Zr62W38 metallic glass (at.%) by r2SCAN (remark: a learned potential made the glass; not converged) → 300 K thermopower 4.5 μV K⁻¹